bare Al(111), ordered monolayer of the sulfonic acid C6H6O3S (R-SO3H → RSO3* + ½ H2, R = phenyl), 4.15 molecules per nm², 2 per cell | r2SCAN+rVV10 on rev-vdW-DF2 geometries (remark: this kind of calculation missed its lab check; such changes were mostly too negative; a thicker slab binds a little more weakly) | ΔWF upon coating: -1.85 eV
rutile SnO<sub>2</sub>, clean (110) surface, ordered monolayer of the carboxylic acid C7H5F9O2 (R-COOH → RCOO* + H*, R = 1H,1H,2H,2H-perfluorohexyl, H* on a surface anion), 2.33 molecules per nm², 1 per cell | BEEF-vdW on rev-vdW-DF2 geometries (remark: this kind of calculation missed its lab check; sensitive to the slab's thickness; such changes were mostly too negative) | coating-induced work function change Δφ from the vacuum level shift under flat-band conditions: -0.77 eV
hydroxylated wurtzite ZnO(0001), with 5.6 bridging OH per nm², ordered monolayer of the silanetriol C12H28O3Si (O-H* + R-Si(OH)3 → O-Si(OH)2R* + H2O, R = dodecyl), 3.7 molecules per nm², 2 per cell | r2SCAN+rVV10 on rev-vdW-DF2 geometries (remark: this kind of calculation missed its lab check; the polar slab has an unscreened field; such changes were mostly too negative; the silanes aren't cross-linked; protons moved, so the layer isn't quite the equation's product; includes a rearrangement of the surface) | coating-induced work function change Δφ from the vacuum level shift under flat-band conditions: 1.85 eV